Within PBE0-D3(BJ)//ωB97X-D3(BJ), the abstraction reaction BBr$_3$ + SiH$_3$ → BBr$_2$ + SiH$_3$Br in the gas phase is found to have a molar reaction enthalpy Δ$_r$H at T = 298 K of 29.7 kJ mol⁻¹. the formation of [Sn(C$_6$H$_6$O$_7$)(OH)$_2$(H$_2$O)$_2$] from [Sn(OH)$_4$(H$_2$O)$_2$] and C$_6$H$_8$O$_7$ in aqueous solution with release of 2 H$_2$O (ligand, in any protonation state: citrate) was studied in ωB97M-V/C-PCM//B3LYP-D4 with no outer waters (remark: not checked against measurements, and ωB97M-V/SMD's mean absolute error on binding constants is 8.1 log units), where its log K$_{eq}$ at 25 °C equals 7.0. Within CCSD(T)//ωB97X-D3(BJ), the gas-phase oxidative addition RuCl2(CO)2 + HCl → RuHCl3(CO)2 (remark: the same calculation in ωB97M-V missed its lab check on transition metals' reaction enthalpies) is found to have a molar reaction enthalpy Δ$_r$H at T = 298 K of 53.8 kJ mol⁻¹. Cu on C's site in C (Fd-3m) (in its lowest form at each charge) was studied in r2SCAN meta-GGA, where its algebraically smallest eigenvalue of P$_{ij}$, the elastic dipole tensor, in the -1 charge state with E$_F$ at the valence-band edge (positive if the crystal expands) equals 21.3 eV, its intermediate principal value of the force dipole tensor (elastic dipole, positive for dilation of the crystal) in the -1 charge state, E$_F$ at the valence band top equals 21.5 eV and its largest principal elastic dipole component, q = -1, Fermi level referenced to and set at the VBM (positive sign for lattice dilation) equals 35.9 eV. A freestanding 1.29 nm thick membrane with (100) surface orientation, made of cubic nickel monoaluminide (Pm-3m, no. 221) (9 atomic layers, Al-terminated on both sides, ordered Cl adlayer of 6.1 atoms/nm² on the top surface, T = 300 K, transport along [011]) was studied in RPBE on rescaled r²SCAN geometries (remark: not checked against measurements), where its ballistic conductance per unit width for a Fermi level shift of -0.2 eV equals 15.3 G₀/nm, its ballistic conductance per unit width for a Fermi level shift of -0.1 eV equals 15.0 G₀/nm, its ballistic conductance per unit width for a Fermi level shift of +0.1 eV equals 16.0 G₀/nm and its ballistic conductance per unit width for a Fermi level shift of +0.2 eV equals 15.0 G₀/nm. Within rev-vdW-DF2, CH$_3$C adsorbed on the (110) facet of Al$_3$Ti with Al as the terminating layer is found to have a Bader net charge Q$_{ads}$ of -1.74 e, a ΔΦ upon adsorption (1 adsorbate per 1.4 nm²) of -0.09 eV and a highest harmonic wavenumber of the adsorbate of 2940 1/cm. Within r²SCAN+rVV10, polar o-Hf$_{0.5}$Zr$_{0.5}$O$_2$ with 6.25% of the cations replaced by Gd and 1.56% of the O sites left vacant as compensation ((001) film, -3% epitaxial strain, one Hf$_{15}$Zr$_{15}$Gd$_2$O$_{63}$ SQS supercell) is found to have a crystallographic density of 8.542 g/cc and an effective polar vibrational mode frequency of 321 1/cm. The reaction Hf(NMe2)4 → C8H23HfN4* + H* (by C-H scission; Hf(NMe2)4 = tetrakis(dimethylamido)hafnium) at a full inhibitor layer of ethanethiol (bound by EtSH → C2H5S* + ½ H2; 6.1 per nm²), less one molecule per cell, on bare Cu(111) (1.48 nm² cell) was studied in r²SCAN+rVV10 (remark: not checked against measurements; a product has no bond to the surface, and might desorb), where its E(adsorbed products) − E(separated reactants) equals 0.20 eV. Within transition-state theory on rev-vdW-DF2//r²SCAN+rVV10 (no better than guessing on published processes), the initial uptake of tetrakis(ethylmethylamido)hafnium after the inhibitor butanethiol (100 Pa; a layer with a one-molecule gap in each cell wherever it stays) on pristine Cu(111) compared to a-SiO$_2$ with a surface OH density of 4.1 per nm² (10 Pa precursor partial pressure) (remark: this method missed its lab check on sticking probabilities; first steps on ideal surfaces, not a film's selectivity; one patch of a glass that a learned potential made; the limits are for a further step that takes 1 s or no time; the slab has a lower form; this approach missed its lab check on selectivity; uptake on Cu(111) may be too high; uptake on SiO2 may be too high) is found to have a minimum log10 ratio of the uptake rate on Cu(111) to that on SiO$_2$ at 150 °C of -29.4, a minimum log10 ratio of the uptake rate on Cu(111) to that on SiO$_2$ at 250 °C of -25.4, an upper end of the range of log10(rate on Cu(111) / rate on SiO$_2$) for uptake at 150 °C of -27.1 and an upper end of the range of log10(rate on Cu(111) / rate on SiO$_2$) for uptake at 250 °C of -23.5. Ce-doped polar orthorhombic ZrO$_2$ (Pca2₁) with Ce on 18.8% of cation sites (σ = 0, single SQS configuration, Zr$_{26}$Ce$_6$O$_{64}$) was studied in r²SCAN+rVV10, where its a equals 5.318 Å, its lattice parameter b equals 5.146 Å and its c-axis lattice parameter equals 5.167 Å. a substrate-free ZrO$_2$ film 2 cation layers thick, cut parallel to the (001) plane of the tetragonal P42/nmc crystal (indices based on a 3.6 × 3.6 × 5.2 Å unit cell, bare surfaces) was studied in r²SCAN+rVV10 (remark: not checked against measurements), where its surface stress along the 5.08 Å cell edge (tensile positive) equals 1.55 N/m, its surface stress f$_⊥$ (perpendicular to the 5.08 Å cell edge, positive for tension) equals 1.55 N/m and its absolute shear surface stress along the 5.08 Å lattice vector equals 5.73 N/m. Within r²SCAN with semicore states, a Ga atom (bonded to 4 O at 1.83 to 1.90 Å) in amorphous indium gallium oxide with an atomic In:Ga ratio of 3:1 (defect-free quenched configuration #1) (remark: such values missed their lab check; a learned potential made the glass) is found to have a ⁷¹Ga quadrupolar coupling constant C_Q of 38.2 MHz. an S vacancy near the interface of amorphous SiO$_2$ on one-layer MoS$_2$ (1.5 Å into the monolayer MoS2 from interface 1, total charge +2, reaction: H in the S vacancy + H on a nearby anion → the vacancy + H2) was studied in HSE06+D3(BJ) + transition-state theory with a kT/h prefactor (remark: one path at one site in one model; the H2 is bound to the site; not checked against measurements), where its decadic logarithm of the forward rate constant in 1/s, corrected for zero-point energy, at 125 °C equals 10.5 and its decadic logarithm of the forward rate constant in 1/s, corrected for zero-point energy, at 400 °C equals 11.7. Within r²SCAN + SOC, rhombohedral thallium monosulfide (R-3m, no. 166) (DFT-r2SCAN optimised crystal structure) (remark: without dispersion, so weakly bound layers or chains may lie too far apart; its Fermi surface is small, so slight doping could change this greatly; it has a gap, or nearly one, in some functional, so may be no metal) is found to have a Fermi velocity averaged over the Fermi surface of 3.80 ×10⁵ m/s. Within transition-state theory with Eckart tunneling on PBE0-D3(BJ)//ωB97X-D3(BJ), the homogeneous gas reaction WOCl$_4$ + BCl$_3$ → W(BCl$_2$O)Cl$_5$ (addition route) (remark: not checked against measurements; may be far slower at low pressure) is found to have a log10 of the high-pressure-limit rate constant (cm³ molecule⁻¹ s⁻¹) at 100 °C of -21.9, a log10 of the high-pressure-limit rate constant (cm³ molecule⁻¹ s⁻¹) at 200 °C of -20.4, a log10 of the high-pressure-limit rate constant (cm³ molecule⁻¹ s⁻¹) at 300 °C of -19.4 and a log10 of the high-pressure-limit rate constant (cm³ molecule⁻¹ s⁻¹) at 400 °C of -18.7. Within optB88-vdW//rev-vdW-DF2, SiFI_ad → SiI_ad + F_ad on PtSi (011) (Si-terminated, axes b < a < c) (remark: the same calculation in rev-vdW-DF2 missed its lab check) is found to have an E$_a$ from the adsorbed reactant of 0.63 eV. Within transition-state theory on ωB97M-V//r²SCAN+rVV10 with a CCSD(T) cluster correction, the reaction O-H* + O-Si(nPr)Cl2* → (O)2Si(nPr)Cl* + HCl (later ligand exchange; following O-H* + Si(nPr)Cl3 → O-Si(nPr)Cl2* + HCl; the grafted Si is bonded to one O of the surface) on amorphous SiO$_2$ with a surface OH concentration of 4.1 per nm² (1.45 nm² supercell) (remark: r2SCAN+rVV10 missed its lab check on barriers; a higher saddle may lie on the way; one patch of a glass that a learned potential made) is found to have a common logarithm of the reaction rate constant over the barrier (s⁻¹) at T = 100 °C of -7.2, a common logarithm of the reaction rate constant over the barrier (s⁻¹) at T = 200 °C of -3.2, a common logarithm of the reaction rate constant over the barrier (s⁻¹) at T = 300 °C of -0.7 and a common logarithm of the reaction rate constant over the barrier (s⁻¹) at T = 400 °C of 1.1. The removal of one surface atom as SiH3(g) on 4H-SiC(0001), with one H on each top Si atom, after adsorbing 8.1 H per nm² (0.98 nm² supercell) was studied in RPBE//r²SCAN+rVV10 (remark: not checked against measurements; a rebuilt layer, which a real surface needn't reach; an upper bound; on the hexagonally stacked one of this polytype's two terraces), where its energy required for removal at the least strongly held site found, any ligands being taken from the surface equals 2.84 eV. the gas-phase dissociative ionization e⁻ + MoO2F2 → MoO2F + F⁺ + 2 e⁻ was studied in r²SCAN-D4//ωB97X-D3(BJ) (remark: not checked against measurements), where its thermodynamic threshold (T = 0 K) equals 23.32 eV. the reaction BH2N(CH3)2* → BHN(CH3)2* + H* on Mo(111) was studied in RPBE//rev-vdW-DF2, where its E$_a$ from the adsorbed reactant equals 0.09 eV and its transition-state energy referenced to the vapor-phase reactant equals -0.68 eV. Within r²SCAN + Landauer transport, the superlattice extrinsic stacking fault on (1 1 1) with displacement vector 1/3[-1 -1 2] on each of two planes in L12 Al3Li (remark: this method missed its lab check on pure metals' clean boundaries) is found to have a Sharvin-corrected specific resistance of 0.458 fΩ m², a mean probability of electron backscattering at the interface of 29.1 % and a Landauer G/A of 0.6363 ×10¹⁵ S/m². Within ωB97M-V//ωB97X-D3(BJ), removal of one neutral bromine atom from B$_2$Br$_4$⁺ in vacuum to leave BBr$_2$BBr⁺ (parent molecule: diboron tetrabromide) (remark: not checked against measurements) is found to have a dissociation energy (T = 0 K) of 1.72 eV. a free-standing (111) film of 5 cation layers cut from monoclinic (P21/c) HfO2 (with 1 HF taken up on each face per 49 Å² cell) was studied in r²SCAN+rVV10 (remark: not checked against measurements), where its mean bond length in cation plane 1 from each surface, averaged over both sides equals 2.104 Å, its mean bond length in cation plane 2 from each surface, averaged over both sides equals 2.120 Å and its mean bond length in cation plane 3 from each surface, averaged over both sides equals 2.123 Å. A Ge$_{\mathrm{Ru}}$ center in elemental ruthenium was studied in r2SCAN meta-GGA (remark: the same calculation in PBEsol missed its lab check), where its lowest principal elastic dipole moment (positive sign: defect expands the lattice) equals 0.9 eV, its second-largest principal component of the elastic dipole tensor (positive if the defect expands the lattice) equals 0.9 eV and its largest principal value of the elastic dipole tensor (positive for lattice expansion) equals 3.9 eV.